First-principles data

compound	space group	functional	result
Ti3VNi2	Pmma, #51	DFT-r2SCAN	average QTAIM charge of Ti 1.09 e; average QTAIM charge of V -0.52 e; average QTAIM charge of Ni -1.38 e
Ca8ZnSn2	C2/m	DFT-r2SCAN	average QTAIM charge of Ca 1.14 e; average QTAIM charge of Zn -3.45 e; average QTAIM charge of Sn -2.82 e
LaY3V4O16	C222, #21	DFT-r2SCAN	average QTAIM charge of La 2.24 e; average QTAIM charge of Y 2.32 e; average QTAIM charge of V 2.27 e; average QTAIM charge of O -1.14 e
SmScO3 (samarium scandate)	Pnma, #62	DFT-r2SCAN	average QTAIM charge of Sm 2.17 e; average QTAIM charge of Sc 2.07 e; average QTAIM charge of O -1.42 e
LiCeYS4	Imma, #74	r2SCAN+rVV10	average QTAIM charge of Li 0.91 e; average QTAIM charge of Ce 1.98 e; average QTAIM charge of Y 2.02 e; average QTAIM charge of S -1.23 e
TiRhAu	Cmcm, #63	DFT-r2SCAN	average QTAIM charge of Ti 1.53 e; average QTAIM charge of Rh -0.63 e; average QTAIM charge of Au -0.90 e
La2Rh2Ga	C2/c, #15	DFT-r2SCAN	average QTAIM charge of La 1.33 e; average QTAIM charge of Rh -1.19 e; average QTAIM charge of Ga -0.28 e
X2-YSO	-	DFT-r2SCAN	average QTAIM charge of Y 2.28 e; average QTAIM charge of Si 3.31 e; average QTAIM charge of O -1.57 e
Rb3ThNp3Se8	C2/m	r2SCAN+rVV10	average QTAIM charge of Rb 0.81 e; average QTAIM charge of Th 2.22 e; average QTAIM charge of Np 1.80 e; average QTAIM charge of Se -1.25 e
Tl4ZnCl6	Cc, #9	r2SCAN+rVV10	average QTAIM charge of Tl 0.74 e; average QTAIM charge of Zn 1.14 e; average QTAIM charge of Cl -0.69 e
Ag2ReCl6 (silver hexachlororhenate)	R-3, #148	r2SCAN+rVV10	average QTAIM charge of Ag 0.64 e; average QTAIM charge of Re 1.81 e; average QTAIM charge of Cl -0.52 e
Sr6As2PN	P21/c, #14	r2SCAN+rVV10	average QTAIM charge of Sr 1.38 e; average QTAIM charge of As -2.07 e; average QTAIM charge of P -2.06 e; average QTAIM charge of N -2.05 e